Simulation summary

| Crystal | Space group | System | Functional | WF [eV] |
|---|---|---|---|---|
| Ti5Ru4Ga | P4/mmm | (110) surface, 4.3 Å film | HSE06 hybrid DFT | 4.4 |